NiCuAl₄ (space group C2/m, #12) by r²SCAN → D_calc 4.679 g/cc, mean nearest-neighbor separation 2.597 Å, a-axis lattice constant 8.499 Å, b-axis lattice constant 3.628 Å, lattice parameter c 5.611 Å, ∠(a, c) of the conventional cell 109.2 degrees
Lu₃ScSb₄ (space group Pm3̄m, #221), ε_[111] = +1.5%, uniaxial by HSE06 → theoretical energy band gap 0.00 eV
RaPdCl₆ (space group R3̄m, #166) by r²SCAN → a-axis lattice constant 9.467 Å, lattice parameter c 8.176 Å, D_calc 4.280 g/cc, mean nearest-neighbor separation 2.452 Å
CdHgS2 (space group Pna21), +0.75% biaxial strain in the (001) plane by HSE06 → longest Hg–neighbour distance in the first coordination sphere 2.577 Å, out-of-plane strain ε⊥ for the (001) orientation -0.654 %